SiMe2Cl2 adsorbed on bare α-Al2O3(0001), coverage 0.73 per nm², intact
functional: r2SCAN+rVV10
remark: at best metastable, as a reacted form is lower in r2SCAN+rVV10
slab deformation energy: 0.24 eV
adsorbate contribution to the deformation energy: 0.09 eV
interaction term of the adsorption energy, with adsorbate and surface in their deformed geometries: -1.41 eV
nonlocal dispersion component of E_ads: -0.35 eV

1,2,4-triazole adsorbed on dried amorphous SiO2, with strained, exposed Si and 1.4 free OH per nm², coverage 0.69 × 10¹⁴ cm⁻², molecular state
functional: r2SCAN+rVV10
remark: one small patch, and a learned potential made the glass; the surface is metastable, as it has a lower form
slab deformation energy: 1.05 eV
adsorbate contribution to the deformation energy: 0.09 eV
interaction term of the adsorption energy, with adsorbate and surface in their deformed geometries: -2.89 eV
nonlocal dispersion component of E_ads: -0.22 eV

Mo(CO)6 adsorbed on the hydroxylated anatase TiO2 (001) surface (4.7 terminal OH nm⁻²), coverage 0.78 × 10¹⁴ cm⁻², molecular state
functional: r2SCAN+rVV10
remark: the real surface's reconstruction is left out
slab deformation energy: 0.01 eV
adsorbate contribution to the deformation energy: 0.02 eV
interaction term of the adsorption energy, with adsorbate and surface in their deformed geometries: -0.61 eV
nonlocal dispersion component of E_ads: -0.39 eV

GaEt3 adsorbed on Si(111), with one CH3 on each top Si atom, coverage 0.87 per nm², intact
functional: r2SCAN+rVV10
slab deformation energy: 0.00 eV
adsorbate contribution to the deformation energy: 0.01 eV
interaction term of the adsorption energy, with adsorbate and surface in their deformed geometries: -0.59 eV
nonlocal dispersion component of E_ads: -0.39 eV

hexafluoroacetylacetone (enol) adsorbed on 4H-SiC(0001), with one H on each top Si atom, coverage 1.02 × 10¹⁴ cm⁻², molecular state
functional: r2SCAN+rVV10
slab deformation energy: 0.00 eV
adsorbate contribution to the deformation energy: 0.01 eV
interaction term of the adsorption energy, with adsorbate and surface in their deformed geometries: -0.44 eV
nonlocal dispersion component of E_ads: -0.37 eV

NEt3 adsorbed on Si0.5Ge0.5(100)-(2×1), with one H on each dimer atom, coverage 0.82 × 10¹⁴ cm⁻², molecular state
functional: r2SCAN+rVV10
remark: one random arrangement of the alloy
slab deformation energy: 0.00 eV
adsorbate contribution to the deformation energy: 0.02 eV
interaction term of the adsorption energy, with adsorbate and surface in their deformed geometries: -0.43 eV
nonlocal dispersion component of E_ads: -0.33 eV

EtI adsorbed on Mo(110), with half a layer of O in threefold hollows (2×1), coverage 0.89 per nm², intact
functional: r2SCAN+rVV10
slab deformation energy: 0.11 eV
adsorbate contribution to the deformation energy: 0.01 eV
interaction term of the adsorption energy, with adsorbate and surface in their deformed geometries: -1.11 eV
nonlocal dispersion component of E_ads: -0.46 eV

MeCHO adsorbed on TiN(111), with a full layer of NH in the places of the next N, coverage 1.08 × 10¹⁴ cm⁻², molecular state
functional: r2SCAN+rVV10
remark: an idealized termination
slab deformation energy: 0.05 eV
adsorbate contribution to the deformation energy: 0.00 eV
interaction term of the adsorption energy, with adsorbate and surface in their deformed geometries: -0.39 eV
nonlocal dispersion component of E_ads: -0.21 eV

NH3 on the 2×1 reconstructed Ge(100) surface terminated by one H per dimer atom, coverage 0.78 × 10¹⁴ cm⁻², molecular state
functional: r2SCAN+rVV10
slab deformation energy: 0.01 eV
adsorbate contribution to the deformation energy: 0.00 eV
interaction term of the adsorption energy, with adsorbate and surface in their deformed geometries: -0.28 eV
nonlocal dispersion component of E_ads: -0.12 eV
ΔZPE_ads: 0.04 eV
maximum harmonic frequency of the adsorbate: 3580 cm⁻¹

HCl on an otherwise clean Re(0001) surface, coverage 0.95 × 10¹⁴ cm⁻², molecular state
functional: r2SCAN+rVV10
remark: at best metastable, as a reacted form is lower in r2SCAN+rVV10
slab deformation energy: 0.03 eV
adsorbate contribution to the deformation energy: 0.00 eV
interaction term of the adsorption energy, with adsorbate and surface in their deformed geometries: -0.44 eV
nonlocal dispersion component of E_ads: -0.19 eV
ΔZPE_ads: 0.03 eV
maximum harmonic frequency of the adsorbate: 2799 cm⁻¹

amorphous HfO2 bearing 6.7 OH per nm², with adsorbed ZrCl4, coverage 0.84 × 10¹⁴ cm⁻², molecular state
functional: r2SCAN+rVV10
remark: one small patch, and a learned potential made the glass; a bond of the surface opens
slab deformation energy: 4.32 eV
adsorbate contribution to the deformation energy: 3.13 eV
interaction term of the adsorption energy, with adsorbate and surface in their deformed geometries: -10.20 eV
nonlocal dispersion component of E_ads: -0.61 eV
ΔZPE_ads: 0.04 eV
maximum harmonic frequency of the adsorbate: 380 cm⁻¹

HCl on amorphous Si3N4 bearing F and NH at 4.3 and 4.3 per nm², respectively, coverage 0.86 × 10¹⁴ cm⁻², molecular state
functional: r2SCAN+rVV10
remark: one small patch, and a learned potential made the glass; the surface is metastable, as it has a lower form
slab deformation energy: 0.07 eV
adsorbate contribution to the deformation energy: 0.09 eV
interaction term of the adsorption energy, with adsorbate and surface in their deformed geometries: -0.64 eV
nonlocal dispersion component of E_ads: -0.13 eV
ΔZPE_ads: 0.05 eV
maximum harmonic frequency of the adsorbate: 1944 cm⁻¹